{"compound": "rutile TiO2", "space_group": "No. 136", "system": "complex formed by Al substituting for Ti and F substituting for O, charge -1, spin 1/2, about C1 symmetry, nucleus: Ti with 6 O at 1.88 to 2.06 Å, 2.89 Å from the atom with the most spin", "method": "HSE06", "remark": "hardly checked against measurements for such a metal; much of the isotropic part may be the PAW potential's error; the orbital term is left out, and may be large", "isotropic hyperfine parameter a for ⁴⁷Ti [MHz]": 0.64}